Simulation summary

tetragonal silver tantalate, (1 0 1) facet, 9.6 Å thick film | HSE06 hybrid DFT | average distance from each atom to its closest neighbor: 1.972 Å | film thickness (nucleus to nucleus): 10.13 Å | shortest nearest-neighbor distance: 1.825 Å
tetragonal InAu3Sb2 (I4/mmm, #139), (1 1 0) facet, 11.2 Å thick film | r2SCAN meta-GGA | average distance from each atom to its closest neighbor: 2.761 Å | film thickness (nucleus to nucleus): 8.944 Å | shortest nearest-neighbor distance: 2.706 Å
tetragonal Sn6InNi4 (I-42m, #121), (0 0 1) facet, 9.4 Å thick film | r2SCAN meta-GGA | average distance from each atom to its closest neighbor: 2.563 Å | film thickness (nucleus to nucleus): 8.616 Å | shortest nearest-neighbor distance: 2.463 Å
tetragonal Pt2Th (I4/mmm, #139), (1 0 0) facet, 6.2 Å thick film | r2SCAN meta-GGA | average distance from each atom to its closest neighbor: 2.821 Å | film thickness (nucleus to nucleus): 4.107 Å | shortest nearest-neighbor distance: 2.754 Å
LaZn4 (Cmcm), (110) surface, 15.9 Å film | r2SCAN meta-GGA | average distance from each atom to its closest neighbor: 2.643 Å | film thickness (nucleus to nucleus): 13.98 Å | shortest nearest-neighbor distance: 2.458 Å
monoclinic Sr3Si2As4 (C2/c, #15), (0 0 1) facet, 6.2 Å thick film | r2SCAN meta-GGA | average distance from each atom to its closest neighbor: 2.581 Å | film thickness (nucleus to nucleus): 3.632 Å | shortest nearest-neighbor distance: 2.270 Å
orthorhombic TeO2 (tellurium(IV) oxide) (Ima2, #46), (0 1 0) facet, 13.1 Å thick film | HSE06 hybrid DFT | average distance from each atom to its closest neighbor: 1.851 Å | film thickness (nucleus to nucleus): 12.65 Å | shortest nearest-neighbor distance: 1.774 Å
tetragonal Pt3Rh (I4/mmm, #139), (1 0 0) facet, 7.8 Å thick film | r2SCAN meta-GGA | average distance from each atom to its closest neighbor: 2.704 Å | film thickness (nucleus to nucleus): 5.789 Å | shortest nearest-neighbor distance: 2.690 Å
TlFeSe2 (C2/m), (100) surface, 5.1 Å film | DFT (PBEsol) | average distance from each atom to its closest neighbor: 2.410 Å | film thickness (nucleus to nucleus): 3.673 Å | shortest nearest-neighbor distance: 2.234 Å
AlW, (001)-cut slab, t ≈ 11 Å, outermost Al atoms replaced with Ga | DFT (PBEsol) | average distance from each atom to its closest neighbor: 2.657 Å | out-of-plane distance between the outermost atoms: 9.517 Å | nearest-neighbour separation between a substitutional atom and the host film: 2.732 Å
Ir2CoZn (R3m), (11-20) surface, 6.7 Å film | DFT (PBEsol) | average distance from each atom to its closest neighbor: 2.493 Å | film thickness (nucleus to nucleus): 5.571 Å | shortest nearest-neighbor distance: 2.413 Å
tetragonal RuGdSi (P4/nmm, #129), (1 0 0) facet, 4.2 Å thick film | DFT (PBEsol) | average distance from each atom to its closest neighbor: 2.455 Å | film thickness (nucleus to nucleus): 2.049 Å | shortest nearest-neighbor distance: 2.357 Å
tetragonal Cu8Pd (I4/mmm, #139), (1 0 0) facet, 11.5 Å thick film | r2SCAN meta-GGA | average distance from each atom to its closest neighbor: 2.489 Å | film thickness (nucleus to nucleus): 10.06 Å | shortest nearest-neighbor distance: 2.427 Å
Sc3IrGa2Al3 (P-62m), (10-10) surface, 5.7 Å film | r2SCAN meta-GGA | average distance from each atom to its closest neighbor: 2.614 Å | film thickness (nucleus to nucleus): 4.516 Å | shortest nearest-neighbor distance: 2.563 Å
rhombohedral AgPd2Y4 (R-3m, #166), (10-11) facet, 4.2 Å thick film | r2SCAN meta-GGA | average distance from each atom to its closest neighbor: 2.801 Å | film thickness (nucleus to nucleus): 3.347 Å | shortest nearest-neighbor distance: 2.755 Å
trigonal Pd3Mg2Sb (P-3m1, #164), (11-20) facet, 6.8 Å thick film | r2SCAN meta-GGA | average distance from each atom to its closest neighbor: 2.678 Å | film thickness (nucleus to nucleus): 5.023 Å | shortest nearest-neighbor distance: 2.586 Å